First-principles data

formula & space group & case & functional & remark & principal ¹¹⁹Sn hyperfine coupling constant of smallest magnitude [MHz] & ¹¹⁹Sn hyperfine A-tensor eigenvalue with the second-largest absolute value [MHz] & principal ¹¹⁹Sn hyperfine coupling constant of largest magnitude [MHz] \\
\hline
rutile SnO2 & P42/mnm & Cd_Sn, charge +1, spin 3/2, about C1 symmetry, nucleus: Sn with 6 O at 2.06 to 2.07 Å, 3.92 Å from the atom with the most spin, mean of 2 alike & HSE & the isotropic part lacks core polarization & 45.0 & 47.4 & 48.0 \\